Computed values

[MS1] Ta4Pt (space group I4/m), Ni_Pt, 1 in every 5 substituted (remark: doubtful: it includes the strain energy of another functional's geometry): substitution energy = 1.64 eV
[SevenNet-l3i5 (machine-learned potential)] Th5Pb4 (space group P63/mcm), Sn_Pb (8-fold site), 1 in every 16 substituted: substitution energy = -0.62 eV